Simulation summary

* B/P co-doped amorphous silica (3 B and 2 P per 14 Si, Si₂₈B₆P₄O₇₅ supercell), reaction P-O + CH3OH → P-OCH3 + H-O of one molecule with one P-O bond, at the top of the reaction barrier for one typical bond of 1.59 Å, first shell of 4 O around the attacked P and 1 P + 1 Si around the departing O, whose bond angle is 129°: r2SCAN+rVV10 (remark: the glass is a bond-switching model; other bonds change too; the highest of 3 saddles; the H passes by way of another atom; a higher saddle may lie on the way) net atomic charge on the attacked P (Bader) 3.79 e, net Bader charge on the departing O -1.53 e, Bader charge on the O atom of the molecule -1.36 e, q_Bader(transferred H) 0.67 e